First-principles data

At the GGA-PBEsol level, H<sub>i</sub> (q = 0) in MoNbZrN<sub>3</sub> (#164) (48-atom cell, from the pure elements) shows a formation enthalpy of 0.52 eV.
According to HSE, the ordered Cd<sub>0.4</sub>Zn<sub>0.6</sub>Se(11-20) surface (#160) (6.1 Å film) has a calculated E<sub>gap</sub> of 2.61 eV.
At the r²SCAN level, Ga<sub>Zn</sub> (next to 12 Zn) in Zn<sub>7</sub>V (#225) (1 in 28) (remark: doubtful) shows a unit cell dimension a of 7.699 angstrom, an avg. dopant–NN distance (12 neighbors) of 2.745 angstrom and a per-atom volume change ΔV/V<sub>0</sub> of 2.344 %.
At the GGA-PBEsol level, Te<sub>Br</sub> in HfCl<sub>2</sub>Br<sub>2</sub> (#13) (1 in 12) (remark: doubtful: it includes the strain energy of another functional's geometry) shows an energy of substitution of 2.64 eV.
According to PET-OMat-S (machine-learned potential), a (111) slab of terbium hexaboride (TbB<sub>6</sub>) (#221) (7.1 Å film) has a γ<sub>surf</sub> of 1.45 J/m^2.
According to GGA-PBEsol, Li substituting for Co in TiCo (Pm-3m) (1 in 16) has an energy of substitution of 1.37 eV.
According to PET-MAD-S 1.6 (machine-learned potential), Si<sub>Cu</sub> in SnCu<sub>2</sub>Te<sub>3</sub> (#8) (1 in 10) has an energy of substitution of 1.78 eV.
According to PBEsol+D3(BJ), V<sub>As</sub> (q = 0) (site 2 of 4) in AlGa<sub>2</sub>As<sub>2</sub>Sb (#6) (24-atom cell) (remark: doubtful) has a total magnetic moment per cell of 0.481 μB and a maximum local spin moment of 0.030 μB.
According to r²SCAN, MnCu<sub>4</sub>TeSe<sub>3</sub> (#8) has a net spin moment of 0.37 μ_B/atom.
At the PBEsol+DMFT level, Y2VIr2Rh (C2/m) shows a largest local d moment surviving at long times in the paramagnet of 0.258 μB, a largest equal-time local magnetic moment of any d shell of 1.867 μB and a quasiparticle mass enhancement of 1.156.
At the r2SCAN+SOC level, the Pt<sub>2</sub>RuSc<sub>3</sub>(110) surface (#123) (9.3 Å film) shows a work function φ of 3.95 eV.
According to HSE, the LuCsTe<sub>2</sub>(11-20) surface (#194) (4.4 Å film) has an average nearest-neighbor distance ⟨d<sub>NN</sub>⟩ of 3.159 angstrom, an extent of the slab's atomic coordinates along the surface normal of 2.938 angstrom and a shortest interatomic contact of 2.913 angstrom.
According to GGA-PBEsol, a film, in (001) orientation, of Pd<sub>2</sub>MgAs (about 8 Å thick (on the ordered crystal's own axes), with Zn for the outermost Mg) has a DOS within ~0.2 eV of E<sub>F</sub> of 0.466 states/eV per atom.
At the BEEF-vdW level, V<sub>In</sub> (q = 0) (site 4 of 4) in In<sub>8</sub>Cu<sub>4</sub>Ca (#12) (26-atom cell, from the pure elements) (remark: doubtful: it includes the strain energy of another functional's geometry) shows a formation enthalpy of -0.70 eV.
At the TM level, the (11-20) surface of AuIn2SnBi (P3m1) (6.8 Å film) shows a DOS within ~0.2 eV of E<sub>F</sub> of 0.395 states/eV per atom.
At the GGA-PBEsol level, AlAcS<sub>3</sub> (#12) shows a calculated largest eigenvalue gap in the neighborhood of the Fermi level of 1.718 eV and a calculated energy gap between occupied and unoccupied states of 1.718 eV.
According to GGA-PBEsol, the (11-20) surface of CsKCd2Sb2 (P-3m1) (9.6 Å film) has a CBM depth below vacuum of 2.87 eV.
At the DFT-LDA level, the AuYO<sub>2</sub>(10-10) surface (#194) (12.2 Å film) shows an E<sub>vac</sub> − E<sub>VBM</sub> of 5.71 eV.
At the r²SCAN level, MnV<sub>2</sub>Zr (#71) shows a V/N of 14.7 Å^3/atom.
According to HSE, Cl substituting for Se (site 2 of 2) in Cu2CdSnSSe3 (Cm) (1 in 12) (remark: doubtful: it includes the strain energy of another functional's geometry) has an energy of substitution of 0.36 eV.
According to MS-PBEl, Pt<sub>4</sub>Se<sub>6</sub>TeS (#8) (remark: doubtful: it includes the strain energy of another functional's geometry) has an E<sub>form</sub> of -0.32 eV atom⁻¹.
According to r²SCAN, GaCu<sub>3</sub>Sr<sub>4</sub> (#25) has a DOS within ~0.4 eV of E<sub>F</sub> of 0.645 states/eV per atom.
At the HSE level, Ru<sub>Ir</sub> (site 2 of 2) in Ir<sub>3</sub>MoZr<sub>4</sub> (#139) (1 in 12) (remark: doubtful: it includes the strain energy of another functional's geometry) shows an energy of substitution of 0.24 eV.
At the HSE level, I<sub>Cl</sub> in strontium copper oxychloride (Sr<sub>2</sub>CuO<sub>2</sub>Cl<sub>2</sub>) (#139) (1 in 10) shows an energy of substitution of 1.37 eV.
According to r²SCAN, Pt<sub>Mo</sub> (q = 0) (site 4 of 5) in Pt<sub>3</sub>Mo<sub>8</sub>W (#10) (24-atom cell) has an avg. 1NN radial relaxation around the defect (+ outward, − inward) of -0.003 angstrom and a maximum atomic displacement in the host lattice of 0.061 angstrom.
At the BLYP level, Zr<sub>2</sub>HfO (#5) shows a DOS within ~0.4 eV of E<sub>F</sub> of 0.681 states/eV per atom.
According to r²SCAN, Ga substituting for Hg in AgHg2AlSe4 (I-42m) (1 in 8) has an energy of substitution of -0.19 eV.
According to r²SCAN, ruthenium monoboride (RuB) (#194) has a V/N of 10.1 Å^3/atom.
According to r²SCAN, a (100) film of Hf5C4N (about 11 Å thick ({310} on the underlying cubic axes), with B for the outermost C) has a work function φ of 4.08 eV.
According to GGA-PBEsol, PdSe2 (Pa-3) has a DOS within ~0.4 eV of E<sub>F</sub> of 0.574 states/eV per atom.
According to BEEF-vdW, Zn substituting for In in AuAg3In (R3m) (1 in 7) (remark: doubtful: it includes the strain energy of another functional's geometry) has an energy of substitution of -0.22 eV.
At the GGA-PBEsol level, CoPTe (#198) shows an E<sub>form</sub> of -0.38 eV atom⁻¹.